DFT results

DFT-PBEsol gives Ge substituting for Ga (site 2 of 4) in CdGa4P4S (space group Cm) (1 in 12) a substitution energy E_sub of 1.47 eV. AM05 predicts that monoclinic ordered Mg0.5Zn1.5Rh (010) (space group P21/m) (6.0-Å-thick slab) has a density of states within about 0.2 eV of the Fermi energy of 0.407 states/eV per atom. DFT (LDA) gives orthorhombic NbZr3HfN5 (010) (space group Imm2) (6.8-Å-thick slab) (remark: doubtful: it includes the strain energy of another functional's geometry) an E_surf of 1.83 J m-2. hybrid DFT (HSE06) predicts that a neutral Ag vacancy in AgSn4 (space group C2/m) (30-atom cell) has a density of states within about 0.4 eV of the Fermi energy of 0.391 states/eV per atom. hybrid DFT (HSE06) gives Ti3Pd2PtGe2Si (space group Amm2) a theoretical E_gap of 0.00 eV. DFT (r2SCAN) gives the (100) surface of YPd7Si2 (space group I4/mmm) (6.0 Å film) a work function φ of 4.42 eV. DFT (LDA) gives monoclinic MnCaCsCl6 (100) (space group C2) (3.5-Å-thick slab) a highest spin moment of any atom of 3.670 Bohr magnetons. HISS gives trigonal AlNiYb (space group P31m) a density of states within about 0.4 eV of the Fermi energy of 0.461 states/eV per atom. DFT-PBEsol predicts that Sc-site Ti in NiAs-type scandium monotelluride (1 of 18 replaced) has a substitution energy E_sub of 1.25 eV. MACE-MPA-0 (machine-learned potential) gives monoclinic RuSbAs (010) (space group P21/c) (12.8-Å-thick slab) an E_surf of 1.05 J m-2. DFT (r2SCAN) gives tetragonal Al3Ag (100) (space group P4/nmm) (12.9-Å-thick slab) a work function φ of 4.15 eV. PET-MAD-S 1.6 (machine-learned potential) gives tetragonal AgRaLiAs2 (space group I-4m2) a bulk modulus B of 51 GPa.